First-principles data

Ru3Ir2NiAl2 [P4/mmm] was studied in PET-OMat-S (machine-learned potential), where its bulk modulus equals 234 GPa.

Within MACE-MPA-0 (machine-learned potential), monoclinic CoPd2Ge4 [C2/m] is found to have a bulk modulus of 106 GPa.

Within PET-OMAD-S (machine-learned potential), monoclinic Ca3Cd4In2 [C2/m] is found to have a bulk modulus of 43 GPa.

tetragonal FeBr4 [I-42m] was studied in r2SCAN+D3(BJ), where its bulk modulus equals 12 GPa.